Calculated properties

Crystal; Space group; Functional; Result
TaW₂CN₂; P6̄m2; LDA; DOS within ~0.2 eV of EF 0.298 states/eV per atom
NbGa3; I4/mmm; PBE; "DOS within ~0.2 eV of EF 0.165 states/eV per atom; average band velocity magnitude at EF 3.373 10⁵ m/s"